SnNpNaBr<sub>6</sub> (P-31c) by r²SCAN+U -> E<sub>hull</sub> 42 meV per atom, theoretical density 4.62 g cm⁻³
Zn<sub>2</sub>Pt<sub>2</sub>Ni<sub>5</sub> (P-1) by DFT (r2SCAN) -> Ni 3d orbital occupancy per atom 8.9, DOS-weighted average of E − E<sub>F</sub> over occupied Ni 3d states -1.92 eV, Pt 5d orbital occupancy per atom 9.1, DOS-weighted average of E − E<sub>F</sub> over occupied Pt 5d states -3.85 eV, Zn 3d orbital occupancy per atom 10, DOS-weighted average of E − E<sub>F</sub> over occupied Zn 3d states -7.51 eV
GaNiCa (Pnma) by DFT (r2SCAN) -> bare intraband plasma frequency ħω_p 3.58 eV, lowest of the three principal unscreened plasma energies 3.26 eV, energy of the lowest-lying plasmon 13.03 eV, negative of the ratio of the real to the imaginary part of the permittivity at 633 nm 0.42, α<sub>s</sub> (opaque sample) 41 %, visible light transmission (VLT) through a 10 nm film 34 %
Co2Ni5Rh (Pbam) by DFT (r2SCAN) -> m(Co) 2.09 μB, m(Rh) 0.86 μB
Ta<sub>7</sub>BiO<sub>19</sub> (P-6c2) by DFT (r2SCAN) -> effective mass of electrons 3.90 m0
AlZn<sub>2</sub>AgSe<sub>4</sub> (I-42m) by GW (G0W0 from r²SCAN) -> calculated bandgap energy 2.5 eV
NiV<sub>2</sub>Ti<sub>2</sub> (I4/mmm) by DFT (r2SCAN) -> theoretical density 6.07 g cm⁻³
CsMnP<sub>2</sub>O<sub>8</sub> (C2/m) by r²SCAN+U -> magnetic moment 0.0 Bohr magnetons per atom